Calculations on La2CN3Cl [Cmmm, #65] with r2SCAN yield an average net Bader charge per La atom of 1.99 e, an average net Bader charge per C atom of 1.76 e, an average net Bader charge per N atom of -1.65 e and an average net Bader charge per Cl atom of -0.80 e.